Within r²SCAN, C$_3$Mo$_2$ScY (Cm) is found to have a free-carrier plasma energy without interband screening of 2.59 eV, a lowest bare plasma energy over all polarisations of 1.94 eV, a position of the lowest plasmon resonance of 17.62 eV, an absorptance averaged over the solar spectrum in the opaque limit of 51 %, a visible light transmission (VLT) through a 10 nm film of 29 % and a width of the hyperbolic region of 0.00 eV.